DFT results

W3TiN4 [No. 6] | GGA-PBEsol (remark: doubtful) | resistivity at 300 K: 81.1 μΩ cm
CaRhAl5 [P4/mmm] | r²SCAN | resistivity at 300 K: 16.1 μΩ cm